Q: What does SCAN+rVV10 give for tetragonal La3InO (No. 123)?
A: The mean density of states in a window of roughly ±0.2 eV centred on EF is 0.793 states/eV per atom.

Task: estimate the PBEsol result for rhombohedral Fe3Ag3O4 (No. 166) (at the lattice parameters of Ag3Au3O4).
Answer: mean density of states in a window of roughly ±0.2 eV centred on EF 0.743 states/eV per atom, DOS spin polarization near EF -97.80 % and largest local spin magnetic moment μ_spin 3.038 μB

Task: estimate the LDA result for In2SnPb (I-4m2) (-1% uniaxial strain along [010]).
Answer: mean density of states in a window of roughly ±0.2 eV centred on EF 0.516 states/eV per atom, strain-induced change in total energy 0.102 meV/atom and uniaxial tensile stress (negative in compression) -0.196 GPa

Q: What does optB88-vdW give for Pd8Te (I4/mmm) (-1% uniaxial strain along [001])?
A: The mean density of states in a window of roughly ±0.2 eV centred on EF is 1.052 states/eV per atom.

Task: estimate the MS2 result for δ-AuSn (P63/mmc) (+0.5% uniaxial strain along [0001]).
Answer: mean density of states in a window of roughly ±0.2 eV centred on EF 0.328 states/eV per atom, mean Fermi speed 11.57 10⁵ m/s, strain-induced change in total energy 0.383 meV/atom and uniaxial tensile stress (negative in compression) 0.755 GPa

Q: What does LDA give for tetragonal AgCuZnGeTe4 (No. 82) (+1.5% (001) biaxial strain, out-of-plane dimension fixed)?
A: The mean density of states in a window of roughly ±0.2 eV centred on EF is 0.138 states/eV per atom.

Q: What does SCAN give for hexagonal molybdenum triselenide (No. 182) (remark: doubtful: the cell's symmetry or starting geometry may have kept it from a lower structure)?
A: The mean density of states in a window of roughly ±0.2 eV centred on EF is 0.649 states/eV per atom.

Task: estimate the optB88-vdW result for tetragonal TiV3Ru4 (No. 123).
Answer: mean density of states in a window of roughly ±0.2 eV centred on EF 1.353 states/eV per atom